Within r²SCAN, LaCo4Cu (P-6m2) is found to have an unscreened intraband plasma energy of 4.05 eV, an unscreened plasma energy (minimum over polarisation directions) of 3.52 eV, a lowest plasmon frequency of 10.81 eV, a plasmonic figure of merit −ε′/ε″ at 633 nm of 0.25, a solar absorptivity of the opaque material of 38 % and a daylight transmission at 10 nm thickness of 23 %. Within r²SCAN, BaSrPt2Ga2 (P-3m1) is found to have an electronic density of states N(EF) with SO coupling of 0.55 per eV per atom. La4Cu3O4Se4 (I-42m) was studied in r²SCAN, where its cell volume per atom equals 19 Å3/atom. TiAg3Zn4 (P4/mmm) was studied in r²SCAN, where its cell volume per atom equals 16 Å3/atom. Within r²SCAN, La5Sc4Au4 (I4/m) is found to have an electronic density of states N(EF) with SO coupling of 0.90 per eV per atom. Mg3CuGe2 (Pnma) was studied in r²SCAN, where its first-neighbor distance r(Cu–Ge) equals 2.38 Å, its first-neighbor distance r(Mg–Ge) equals 2.66 Å and its first-neighbor distance r(Mg–Cu) equals 2.69 Å. BaMg2V2O8 (I41/acd) was studied in r²SCAN, where its effective mass of electrons equals 9.40 m_e. Within r²SCAN, HfNiRhIr (Pmmm) is found to have a ⟨ε2^inter⟩ (800–2500 nm) of 37. Na3La2YSe6 (C2/m) was studied in r2SCAN+rVV10, where its me* along b equals 0.51 m_e, its out-of-plane (⊥ ab) electron effective mass m* equals 0.56 m_e and its effective electron mass in the a direction equals 0.73 m_e. LiPuH2Cl8 (P-1) was studied in r2SCAN+rVV10, where its theoretical lowest direct bandgap equals 1.16 eV and its theoretical Eg^SOC equals 1.20 eV. Within r²SCAN, CrRh (C2/m) is found to have a chromium 3d occupation number per atom of 4.9, a band center ε_3d − EF of occupied Cr states of -2.07 eV, a rhodium 4d occupation number per atom of 8.3 and a band center ε_4d − EF of occupied Rh states of -3.11 eV. ScPd8Ga2 (C2/m) was studied in r²SCAN, where its (ρλ)_max (worst transport axis) equals 20.4 ×10⁻¹⁶ Ω m². Within r2SCAN+rVV10, ordered YSb0.25As0.75 (Cmmm) is found to have an elastic stiffness constant C11 of 146 GPa, an elastic stiffness constant C12 of 24.1 GPa, an elastic stiffness constant C13 of 65.2 GPa, an elastic stiffness constant C22 of 186 GPa, an elastic stiffness constant C23 of 24.9 GPa and an elastic stiffness constant C33 of 143 GPa. Within r²SCAN, ScRh2Ge2 (I4/mmm) is found to have a ⟨ε2^inter⟩ (800–2500 nm) of 29. ZnAlB (P3m1) was studied in r²SCAN, where its unscreened intraband plasma energy equals 6.70 eV, its unscreened plasma energy (minimum over polarisation directions) equals 5.08 eV, its lowest plasmon frequency equals 5.71 eV, its plasmonic figure of merit −ε′/ε″ at 633 nm equals 0.57, its solar absorptivity of the opaque material equals 25 % and its daylight transmission at 10 nm thickness equals 13 %. Within r²SCAN, orthorhombic perovskite SmScO3 is found to have a ratio of bulk modulus to shear modulus of 1.98, a vl of 6.82 km s⁻¹, a vt of 3.75 km s⁻¹, an average sound velocity of 4.18 km s⁻¹, a θD of 533 K and a minimum lattice contribution to the thermal conductivity of 1.5 W m⁻¹ K⁻¹. Within r2SCAN shifted to the HSE06 gap with spin–orbit coupling, SbTeCl (P3m1) is found to have a refractive index n (λ → ∞) of 3.24, an optical permittivity ε_opt of 10.5, a refractive index n (λ = 589 nm) of 4.09, a long-wavelength Δn of 0.438, a birefringence (λ = 589 nm) of 0.963 and a direct absorption onset at α = 1 μm⁻¹ of 1.48 eV. Within r²SCAN, Nb2Fe3Ir (R-3m) is found to have a niobium 4d occupation number per atom of 4.3, a band center ε_4d − EF of occupied Nb states of -2.50 eV, an iron 3d occupation number per atom of 6.7, a band center ε_3d − EF of occupied Fe states of -3.05 eV, an iridium 5d occupation number per atom of 7.9 and a band center ε_5d − EF of occupied Ir states of -4.06 eV. Within r²SCAN, Y2AgAu3Al4 (P-4m2) is found to have a first-neighbor distance r(Au–Al) of 2.46 Å, a first-neighbor distance r(Ag–Al) of 2.57 Å and a first-neighbor distance r(Y–Au) of 3.27 Å. V6MnRu (Amm2) was studied in r²SCAN, where its intraband plasma frequency equals 5.12 eV, its RMS Fermi velocity equals 4.19 ×10⁵ m/s, its bulk resistivity × electron mean free path equals 8.79 ×10⁻¹⁶ Ω m², its minimum unscreened plasma frequency equals 4.81 eV, its ħω_p (max) equals 5.70 eV and its ρλ product along the best axis equals 7.25 ×10⁻¹⁶ Ω m². GaVF4 (C2/c) was studied in r2SCAN+U, where its elastic stiffness constant C44 equals 46.2 GPa, its elastic stiffness constant C55 equals 24.3 GPa, its elastic stiffness constant C66 equals 25.9 GPa, its elastic stiffness constant C15 equals 6.0 GPa, its elastic stiffness constant C25 equals -2.5 GPa and its elastic stiffness constant C35 equals -9.9 GPa. Within r²SCAN, MgTi2CrIr2Al2 (P-4m2) is found to have a shear modulus of 98.2 GPa, a Young's modulus of 248 GPa, a lateral contraction ratio ν of 0.26, a calculated density of 8.72 g cm⁻³, a bulk modulus under hydrostatic loading of 176 GPa and an AU of 0.78. SrInP (P4/nmm) was studied in r2SCAN+rVV10, where its cell volume per atom equals 29 Å3/atom. Within r2SCAN+U, RbWF6 (P-1) is found to have an elastic stiffness constant C11 of 30.8 GPa, an elastic stiffness constant C12 of 12.5 GPa, an elastic stiffness constant C13 of 11.4 GPa, an elastic stiffness constant C22 of 26.9 GPa, an elastic stiffness constant C23 of 13.8 GPa and an elastic stiffness constant C33 of 26.0 GPa.